{"formula": "amorphous MgSiO3 network", "case": "reaction Si-O + HCl → Si-Cl + H-O of one molecule with one Si-O bond, before adsorption, representative 1.73 Å Si–O bond, attacked Si with 4 O neighbours, leaving O with 2 Si + 1 Mg neighbours at 120°, 132° to the bond", "xc": "r2SCAN+rVV10", "remark": "a learned potential made the glass", "net Bader charge of the silicon atom under attack [e]": 3.22, "atoms-in-molecules (AIM) net charge of the leaving oxygen [e]": -1.65}
{"formula": "a-InZnO (In:Zn = 1:5)", "case": "O atom (of a hydroxyl; neighbours Zn at 1.97 Å (which has 4 O), Zn at 2.09 Å (4 O), Zn at 2.22 Å (5 O); H at 0.993 Å; 0.99 Å from the defect) at interstitial H (charge +1; as a hydroxyl; nearest metals Zn at 2.3 Å, Zn at 2.4 Å, Zn at 2.5 Å, Zn at 2.5 Å and Zn at 2.8 Å)", "xc": "LAK ΔSCF on r2SCAN geometries", "remark": "a learned potential made the glass; without the cell's charged background, about 0.2 eV higher per unit of positive charge", "O 1s core-level binding energy shift relative to the O average in the defect-free film [eV]": 1.60}
{"formula": "MgZnO2 (Pmc21) with Nb on 3.12% of the Zn sites (6.6×10²⁰ cm⁻³)", "case": "ordered alloy, periodic array of neutral dopants, at the undoped r2SCAN lattice, no spin-orbit coupling", "xc": "LAK on r2SCAN geometries", "remark": "not checked against measurements; one dopant per cell can't show mixed charge states", "n/ND": 1}
{"formula": "an extra Ge atom in amorphous Ta4N5", "case": "relaxed from the largest voids, mean over sites", "xc": "RPBE on r2SCAN geometries", "remark": "the same calculation in r2SCAN missed its lab check; a learned potential made the glass; other atoms move most in some hops; an estimate, as the glass settled further at some sites; some hops end in hardly any well; single hops understate the barrier to diffusion", "saddle-point solution energy of the lowest-barrier hop vs. bulk Ge [eV]": 3.29}